Computed values

When V2MoP3 [R32] is calculated with LAK, the density of states within about 0.4 eV of the Fermi level is 0.489 states/eV per atom.